DFT results

Compound & Space group & Method & Remark & Result \\
\hline
tetragonal BeGa2SiN4 & I-42m & PBEsol & - & lowest Γ-point phonon frequency excluding acoustic modes (imaginary reported as negative) 217.7 cm-1; ε∞ (isotropic average) 5.170; orientationally averaged refractive index in the long-wavelength limit 2.274; birefringence (ne − no) 0.023 \\
orthorhombic Zr2TiVAs2 & Immm & r²SCAN & doubtful & mixing enthalpy with respect to I4/mmm ZrTiAs and I4/mmm ZrVAs -17.95 meV per atom \\